Calculated properties

Q: What does r2SCAN give for W substituting for Mo in TiMoN2 (P63/mmc) (1 in 8)?
A: The ΔE_sub is 0.15 eV.

Q: What does r2SCAN give for the Pd_{Ni} defect in Ca3NiGa3 (P-1) (1-in-4 replacement)?
A: The ΔE_sub is -1.00 eV.